DFT results

| formula | space group | case | functional | remark | result |
|---|---|---|---|---|---|
| clean Pt(111) | - | surface Pt atom (bonded to H and 9 Pt; level with the adsorbate-free surface's top heavy atom; one of 6 alike) beside reacted B2H6 (split into B2H3 (on Pt) and 3 × H (on Pt)), adsorbed at a surface density of 0.94 × 10¹⁴ per cm² | RPBE ΔSCF on r²SCAN+rVV10 geometries | its lab check passed, but had no case like this; other products may be lower | Pt 4f7/2 core-level binding energy relative to E_F (calibrated against one experimental peak) 70.89 eV; Pt 4f7/2 core-level shift with respect to the substrate line -0.17 eV |
| atomic Cl adsorbed on Si-terminated tetragonal MoSi2(112) precovered with 3.6 (Cp) per nm² | - | periodic surface cell of 1.65 square nanometres | rev-vdW-DF2 | this method missed its lab check on clean surfaces; the search may have missed a lower arrangement of the layer; the clean surface's cell may differ in width | shift in adsorption energy vs. the clean surface (positive if weaker) 0.35 eV |
| ZnInGaO4 | R3m | substitutional As impurity at the O site (As_{O}), RTA at 300 K, ordered model, O site with 1 Ga and 3 Zn neighbors, q = -1, defect density 1e20 cm⁻³, without phonon-carrier scattering | HSE06 (partly with r²SCAN force constants) + T-matrix and Boltzmann transport | the same calculation in r2SCAN missed its lab check on dopants that give free carriers; the defect's scattering is probably a little low; the change in the bonds probably reaches beyond the atoms calculated; the real, disordered material conducts heat much less well | cut-off frequency below which phonon modes account for 50% of the lattice heat conduction 1.3 THz; phonon MFP at 50% thermal conductivity accumulation 210 nm |
| AlN | - | Al vacancy paired with a substitutional Hf impurity at the Al site (V_{Al}–Hf_{Al}), charge -1, spin 1/2, about C1 symmetry, nucleus: N with 4 Al at 1.89 to 1.90 Å, 2.89 Å from the atom with the most spin | DD-PBE0 on HSE06 geometries | - | ¹⁴N Fermi contact hyperfine constant 4.32 MHz; ¹⁴N anisotropic hyperfine constant b (A∥ = a + 2b) 2.05 MHz; e²Qq/h (¹⁴N) -0.06 MHz; spin-up minus spin-down electron count in the atom's Voronoi cell 0.035 electrons |
| a Ga vacancy near the interface of pseudomorphic Al0.25Ga0.75N on GaN(0001) | - | 6.1 Å into the Al0.25Ga0.75N from interface 2, the N face, (000-1), of GaN against Al0.25Ga0.75N, at a site bonded to 4 N | HSE06 hybrid DFT | one site in one model; this method missed its lab check | vertical trap level above E_V of GaN, charge state 0 → -1 1.91 eV; E_rel (q: 0 → -1, after the vertical transition) 0.59 eV; vertical trap level above E_V of GaN, charge state -1 → 0 0.78 eV; E_rel (q: -1 → 0, after the vertical transition) 0.54 eV; configuration coordinate displacement ΔQ for the 0/-1 transition 2.0 amu^½ Å |
| Al(CH3CH(CH2)CH3)(CH2CHCH2)* decomposition to Al(CH3CH(CH2)CH3)* and CH2CHCH2* on aluminum-terminated NiAl(100) | - | - | optB88-vdW//rev-vdW-DF2 | the same calculation in rev-vdW-DF2 missed its lab check | activation energy from the adsorbed reactant 0.52 eV |
| Ti(C4H3O5)(OH)3²⁻ (aq) | - | octahedral, singlet, ligand bound by 1 alcohol O and 2 carboxyl O; ligand, in any protonation state: L-malate | ωB97M-V/SMD//B3LYP-D4 with 12 explicit outer waters | - | net IAO charge on the outer-sphere waters -0.52 e |
| ScAl | Pm-3m | freestanding 0.72-nm-thick (110)-oriented thin film, number of atomic layers: 3, T: 300 K, transport axis: [001] | PBEsol on rescaled r²SCAN geometries | not checked against measurements | ballistic conductance per width G/W at -0.2 eV relative to the Fermi level 6.15 G₀/nm; ballistic conductance per width G/W at -0.1 eV relative to the Fermi level 6.47 G₀/nm; ballistic conductance per width G/W at +0.1 eV relative to the Fermi level 5.21 G₀/nm; ballistic conductance per width G/W at +0.2 eV relative to the Fermi level 4.70 G₀/nm |